DFT results

rock-salt InN (Fm-3m) by PBE -> B$_{0}$ 159 GPa [experiment: bulk modulus = 163 GPa (rock-salt, high-pressure phase, zero-pressure value, energy-dispersive XRD)]
monoclinic MgCd$_{4}$STe$_{4}$ (Cm, monoclinic) by MACE-MPA-0 (machine-learned potential) -> B$_{0}$ 37 GPa
trigonal HfNbCrN$_{3}$ (P3m1, trigonal) by PBE -> B$_{0}$ 228 GPa
monoclinic ordered Sn$_{0.5}$Si$_{0.5}$O$_{2}$ (C2, monoclinic) by MACE-MPA-0 (machine-learned potential) -> B$_{0}$ 35 GPa
HfZrSSe3 (Pm) by SevenNet-l3i5+D3(BJ) (machine-learned potential) -> B$_{0}$ 38 GPa
monoclinic SnSiGe$_{2}$O$_{8}$ (C2, monoclinic) by PBEsol -> B$_{0}$ 14 GPa
cubic Y$_{3}$Th (Pm$\bar{3}$m, cubic) by r2SCAN -> B$_{0}$ 41 GPa
trigonal ordered Mg$_{0.5}$Zn$_{0.5}$O (P3m1, trigonal) by PBEsol -> B$_{0}$ 131 GPa